Computed values

compound; space group; system; theory; theoretical band gap Eg [eV]
C₈H₈Br₄; P2₁/c; (001)-plane biaxial strain: +2.25%; r2SCAN+D4+SOC; 3.6
ordered In₀.₇₅Al₀.₂₅Sb₀.₂₅P₀.₅As₀.₂₅; Ima2; (001)-plane biaxial strain: +1%; PBE0; 1.4
C₄H₅N₃O₅; P1̄; -; HSE06+D3(BJ); 3.9
Nb₃Pb₂Ti₃; R32; constrained to the Ti₃Nb₃Pt₂ lattice; HSE06; 0.0